First-principles data

LiNbO3 (C2/c), (001) surface, 9.8 Å film / PBEsol / conduction band minimum below the vacuum level: 3.47 eV [observed: LiNbO3 (R3c): electron affinity 1.5 eV]
Cd3HgTe4 (P-43m) / PET-MAD-S 1.6 (machine-learned potential) / θ<sub>D</sub> from elastic constants: 124.4 K
Hf2Zr2CN3 (R3m), (11-20) surface, 6.4 Å film / PBE (remark: doubtful) / N(E) within ~0.2 eV of E<sub>F</sub>: 0.467 states/eV per atom
CsRbClI (Cmm2) / HSE06+D4 / theoretical VBM–CBM gap: 4.78 eV
ordered Hf<sub>0.5</sub>Zr<sub>0.5</sub>O<sub>2</sub> (I4<sub>1</sub>/a, #88), (110) face, 7.2 Å thick film / PBE / surface formation energy: 0.91 J m⁻²
HfSn3O8 (Pmmm), neutral O vacancy (site 4 of 4), 24-atom cell / PBE / average outward relaxation of the first-neighbor shell around the defect: -0.046 Å / largest displacement of a host atom: 0.054 Å
ordered In<sub>0.5</sub>Ga<sub>0.5</sub>S<sub>0.5</sub>Se<sub>0.5</sub> (Cm, #8) / PET-OMAD-S+D3(BJ) (machine-learned potential) / mean atomic volume: 23.7 A^3/atom
InGa<sub>5</sub>P<sub>3</sub>Sb<sub>3</sub> (Cm, #8) / PBE / E<sub>f</sub>: -0.22 eV atom⁻¹
K2ClBr (R-3m), (11-20) surface, 8.8 Å film / LDA / ionization energy: 5.88 eV
zinc-blende SiGe (F-43m) / r²SCAN / arithmetic mean of the Voigt and Reuss shear moduli: 63.87 GPa / Hill-averaged Young's modulus: 153.0 GPa / mixing energy relative to Si and Ge in the Fd-3m structure: 13.75 meV per atom / Poisson's ratio (Voigt–Reuss–Hill average): 0.198 / speed of sound (longitudinal, polycrystalline): 6.573 km/s / transverse elastic wave velocity in the polycrystal: 4.035 km/s
ordered CoGe<sub>0.25</sub>Si<sub>0.75</sub> (R3, #146) / PBEsol / cell parameter a: 6.253 Å / lattice parameter c: 7.709 Å
ordered Ga<sub>0.2</sub>Al<sub>0.8</sub>Sb (Imm2, #44) / PBE0@PBE / theoretical VBM–CBM gap: 2.12 eV [observed: Ga0.2Al0.8Sb (alloy, F-43m): band gap 1.49 eV (300 K, cast ingot, p-type 8.6e17 to 2.8e18 cm-3, optical)]
RuNi (P4/mmm, #123), (110) face, 16.5 Å thick film / PBEsol / N(E) within ~0.2 eV of E<sub>F</sub>: 1.523 states/eV per atom
ordered PbHf<sub>0.5</sub>Ti<sub>0.5</sub>O<sub>3</sub> (Pmm2, #25), neutral O monovacancy (V<sub>O</sub>) (next to 1 Hf and 1 Ti), periodic cell with 40 atoms / PBEsol / theoretical largest gap near E<sub>F</sub>: 1.293 eV / theoretical HOMO-LUMO energy gap ΔE<sub>HL</sub>: 0.690 eV
AlB<sub>5</sub>N<sub>6</sub> (P31m, #157), neutral N monovacancy (V<sub>N</sub>) (site 1 of 3), periodic cell with 36 atoms / PBE / average outward relaxation of the first-neighbor shell around the defect: 0.095 Å / largest displacement of a host atom: 0.390 Å
ordered Ge<sub>0.8</sub>Si<sub>0.2</sub> (C2/m, #12), neutral Si monovacancy (V<sub>Si</sub>), Ge-rich environment, 30 atoms per supercell / PBEsol / defect formation enthalpy ΔH<sub>f</sub>: 2.68 eV
Pt<sub>2</sub>CdSn (P-6m2, #187), neutral Sn-on-Cd antisite defect (Sn<sub>Cd</sub>), periodic cell with 32 atoms / PBE / average outward relaxation of the first-neighbor shell around the defect: -0.058 Å / largest displacement of a host atom: 0.070 Å
GeBi<sub>2</sub>Se<sub>2</sub>Te<sub>2</sub> (R3m, #160), atomically thin sheet, 1-layer / LDA / E<sub>f</sub>: -0.18 eV atom⁻¹
NaLaOSe (R3m, #160), (11-20) face, 6.0 Å thick film / r²SCAN (remark: doubtful: it includes the strain energy of another functional's geometry) / surface formation energy: 0.66 J m⁻²
ordered SnSe<sub>1.25</sub>S<sub>0.75</sub> (Cm, #8), atomically thin sheet, 2-layer / PBE+D3 (remark: doubtful) / ionization energy: 6.15 eV
Sn<sub>3</sub>CGe<sub>2</sub> (P3m1, #156), (11-20) face, 6.1 Å thick film / PBEsol / ⟨d<sub>NN</sub>⟩: 2.372 Å / slab thickness between the outermost nuclei: 5.201 Å / shortest interatomic distance d<sub>min</sub>: 1.457 Å
GaAl3PAs3 (R3m), (11-20) surface, 10.0 Å film / PET-MAD-S 1.6 (machine-learned potential) / surface formation energy: 0.83 J m⁻²
ordered Mg<sub>0.5</sub>Zn<sub>0.5</sub>F<sub>2</sub> (Cmmm, #65), -2% biaxial strain in the (001) plane, {001} in the parent tetragonal cell / LDA / theoretical largest gap near E<sub>F</sub>: 5.113 eV / theoretical HOMO-LUMO energy gap ΔE<sub>HL</sub>: 5.113 eV
KY<sub>2</sub>AgO<sub>4</sub> (C2/m, #12), (010) face, 5.1 Å thick film / PBE / ionization energy: 3.24 eV
SnGeS4 (I41/a) / PBE+D3(BJ) / E<sub>f</sub>: -0.42 eV atom⁻¹
B20 CoGe (P2<sub>1</sub>3, #198), (001) face, 6.9 Å thick film / PBEsol / vacuum work function: 4.59 eV
ordered Ge<sub>0.4</sub>Si<sub>0.6</sub> (C2/m, #12), B at the Si position (B<sub>Si</sub>) (next to 4 Ge), 1/18 substitution / PBEsol / theoretical largest gap near E<sub>F</sub>: 0.316 eV / theoretical HOMO-LUMO energy gap ΔE<sub>HL</sub>: 0.000 eV
PbSn2SSe2 (P-3m1) / PBEsol / wavenumber of the lowest-lying optical phonon at the Brillouin zone centre (negative if imaginary): 39.77 cm-1
Y<sub>3</sub>Al<sub>2</sub>InN<sub>6</sub> (P31m, #157), O at the N position (O<sub>N</sub>) (next to 1 In and 3 Y), dopant: O, 8.33% / PBEsol / cell parameter a: 6.203 Å / lattice parameter c: 5.330 Å / average of the 4 shortest interatomic distances from the doping site: 2.194 Å / lattice volume change on a per-atom basis: 0.097 %
3C-SiC (F-43m, #216), B at the C position (B<sub>C</sub>), 1/16 substitution / PW91 (remark: doubtful: it includes the strain energy of another functional's geometry) / substitution energy E<sub>sub</sub>: 2.19 eV
NbMoN2 (P63/mmc), Hf substituting for Nb, 1 in 8 / PBE / cell parameter a: 2.894 Å / lattice parameter c: 11.60 Å / average of the 6 shortest interatomic distances from the doping site: 2.284 Å / lattice volume change on a per-atom basis: 0.528 %
ordered W<sub>0.5</sub>Mo<sub>0.5</sub>Se<sub>1.5</sub>Te<sub>0.5</sub> (Pmc2<sub>1</sub>, #26), atomically thin sheet, 2-layer / PBE+D3(BJ) (remark: doubtful) / conduction band minimum below the vacuum level: 4.27 eV